Task: estimate the PBE+D3 result for AgCu2AuSn2 in I4mm.
Answer: density of states within about 0.2 eV of the Fermi energy 0.337 states/eV per atom